r2SCAN gives LaCu4 (I-4m2) a volume-normalized absorption cross section of a small nanosphere in water (400–700 nm) of 21 μm²/μm³ and a volume-normalized absorption cross section of a small nanosphere in water (700–1350 nm) of 4.3 μm²/μm³.

r2SCAN predicts that BaZnGa (P-1) has a volume-normalized absorption cross section of a small nanosphere in water (400–700 nm) of 14 μm²/μm³ and a volume-normalized absorption cross section of a small nanosphere in water (700–1350 nm) of 5.4 μm²/μm³.

r²SCAN+rVV10 predicts that ZrSnBi (No. 129) has a volume-normalized absorption cross section of a small nanosphere in water (400–700 nm) of 8.8 μm²/μm³ and a volume-normalized absorption cross section of a small nanosphere in water (700–1350 nm) of 5.2 μm²/μm³.

r2SCAN predicts that LaMgZn17 (R3m) has a volume-normalized absorption cross section of a small nanosphere in water (400–700 nm) of 8.3 μm²/μm³ and a volume-normalized absorption cross section of a small nanosphere in water (700–1350 nm) of 2.7 μm²/μm³.

r2SCAN gives ScPtZn₄ (No. 191) a volume-normalized absorption cross section of a small nanosphere in water (400–700 nm) of 21 μm²/μm³ and a volume-normalized absorption cross section of a small nanosphere in water (700–1350 nm) of 4.7 μm²/μm³.

r2SCAN gives CaLa₈Co₂ (No. 12) a volume-normalized absorption cross section of a small nanosphere in water (400–700 nm) of 17 μm²/μm³ and a volume-normalized absorption cross section of a small nanosphere in water (700–1350 nm) of 4.6 μm²/μm³.

r2SCAN gives ordered IrGa₀.₅Al₀.₅ (No. 225) a volume-normalized absorption cross section of a small nanosphere in water (400–700 nm) of 14 μm²/μm³ and a volume-normalized absorption cross section of a small nanosphere in water (700–1350 nm) of 6.2 μm²/μm³.

r2SCAN gives ZrMoP (No. 62) a volume-normalized absorption cross section of a small nanosphere in water (400–700 nm) of 12 μm²/μm³ and a volume-normalized absorption cross section of a small nanosphere in water (700–1350 nm) of 5.8 μm²/μm³.

r2SCAN gives Ce3Ru4Al12 (P63/mmc) a volume-normalized absorption cross section of a small nanosphere in water (400–700 nm) of 13 μm²/μm³ and a volume-normalized absorption cross section of a small nanosphere in water (700–1350 nm) of 4.5 μm²/μm³.

r2SCAN predicts that Ca6Au5Ge (Cmmm) has a volume-normalized absorption cross section of a small nanosphere in water (400–700 nm) of 40 μm²/μm³ and a volume-normalized absorption cross section of a small nanosphere in water (700–1350 nm) of 3.6 μm²/μm³.

r2SCAN gives SrLa₄In₅ (No. 123) a volume-normalized absorption cross section of a small nanosphere in water (400–700 nm) of 20 μm²/μm³ and a volume-normalized absorption cross section of a small nanosphere in water (700–1350 nm) of 4.4 μm²/μm³.

r2SCAN predicts that V₅W₅Cr₂ (No. 12) has a volume-normalized absorption cross section of a small nanosphere in water (400–700 nm) of 11 μm²/μm³ and a volume-normalized absorption cross section of a small nanosphere in water (700–1350 nm) of 4.2 μm²/μm³.

r2SCAN gives W₃Al₂Si₄ (No. 5) a volume-normalized absorption cross section of a small nanosphere in water (400–700 nm) of 6.3 μm²/μm³ and a volume-normalized absorption cross section of a small nanosphere in water (700–1350 nm) of 3.0 μm²/μm³.

r2SCAN predicts that BaMgAu₄Sn₂ (No. 166) has a volume-normalized absorption cross section of a small nanosphere in water (400–700 nm) of 16 μm²/μm³ and a volume-normalized absorption cross section of a small nanosphere in water (700–1350 nm) of 3.2 μm²/μm³.

r2SCAN predicts that Pu₃Co (No. 63) has a volume-normalized absorption cross section of a small nanosphere in water (400–700 nm) of 12 μm²/μm³ and a volume-normalized absorption cross section of a small nanosphere in water (700–1350 nm) of 3.5 μm²/μm³.

r2SCAN gives Pd2Au2In3 (Cmmm) a volume-normalized absorption cross section of a small nanosphere in water (400–700 nm) of 23 μm²/μm³ and a volume-normalized absorption cross section of a small nanosphere in water (700–1350 nm) of 3.1 μm²/μm³.

r²SCAN+rVV10 gives Sr₂Pt₃AgBi₄ (No. 115) a volume-normalized absorption cross section of a small nanosphere in water (400–700 nm) of 19 μm²/μm³ and a volume-normalized absorption cross section of a small nanosphere in water (700–1350 nm) of 6.9 μm²/μm³.

r2SCAN gives epsilon-Cu₃Sb (No. 59) a volume-normalized absorption cross section of a small nanosphere in water (400–700 nm) of 12 μm²/μm³ and a volume-normalized absorption cross section of a small nanosphere in water (700–1350 nm) of 4.0 μm²/μm³.

r2SCAN predicts that Sc₂Pd₂Au (No. 127) has a volume-normalized absorption cross section of a small nanosphere in water (400–700 nm) of 19 μm²/μm³ and a volume-normalized absorption cross section of a small nanosphere in water (700–1350 nm) of 7.1 μm²/μm³.

r2SCAN gives Nb₁₂Sn₃Sb (No. 47) a volume-normalized absorption cross section of a small nanosphere in water (400–700 nm) of 11 μm²/μm³ and a volume-normalized absorption cross section of a small nanosphere in water (700–1350 nm) of 3.9 μm²/μm³.

r2SCAN gives Ca₁₂Cu₆In (No. 204) a volume-normalized absorption cross section of a small nanosphere in water (400–700 nm) of 39 μm²/μm³ and a volume-normalized absorption cross section of a small nanosphere in water (700–1350 nm) of 7.2 μm²/μm³.

r2SCAN gives La₂AuGaAl₆ (No. 99) a volume-normalized absorption cross section of a small nanosphere in water (400–700 nm) of 12 μm²/μm³ and a volume-normalized absorption cross section of a small nanosphere in water (700–1350 nm) of 4.1 μm²/μm³.

r2SCAN predicts that BaAu₉Zn₃ (No. 12) has a volume-normalized absorption cross section of a small nanosphere in water (400–700 nm) of 25 μm²/μm³ and a volume-normalized absorption cross section of a small nanosphere in water (700–1350 nm) of 3.4 μm²/μm³.

r2SCAN predicts that ScMn₃Rh₄ (No. 229) has a volume-normalized absorption cross section of a small nanosphere in water (400–700 nm) of 16 μm²/μm³ and a volume-normalized absorption cross section of a small nanosphere in water (700–1350 nm) of 5.6 μm²/μm³.